DFT results

r2SCAN predicts that Zr3GeO8 in I-42m, No. 121 has a shear modulus of 64.9 GPa and a Young's modulus of 177 GPa.
LDA gives Ca2Al7 in R-3m a shear modulus of 32 GPa and a Young's modulus of 84 GPa.